| crystal | symmetry | case | functional | E$_{surf}$ [J/m^2] |
|---|---|---|---|---|
| NbP$_{2}$ | Cmc2$_{1}$ | (010) slab | r2SCAN meta-GGA | 1.09 |
| hexagonal YAlO$_{3}$ | - | (10-10) slab | r2SCAN meta-GGA | 0.88 |